Calculated properties

Crystal & Case & Method & Remark & Highest harmonic wavenumber of the defect's atoms, with the host held [cm-1] & Bader charge of that F [e] \\
\hline
F on O's site in amorphous InGaZnO4 of low density (4.75 g/cm³) & charge -1, as a fluoride ion, with two electrons trapped near it, with F bonded to Ga at 1.87 Å, In at 2.24 Å & r2SCAN & a learned potential made the glass & 447 & -0.79 \\